According to DFT-r2SCAN, orthorhombic barium metaplumbate (remark: doubtful: two programs disagree under PBEsol) has an average distance from Ba to its 5 nearest neighbors of 2.778 Å.
According to DFT-PBE, BaCa3Zn2N4 in Amm2 has an average distance from Ba to its 5 nearest neighbors of 2.668 Å.
At the DFT-PBEsol level, Pb2BaAs2O8 in P1 shows an average distance from Ba to its 5 nearest neighbors of 2.740 Å.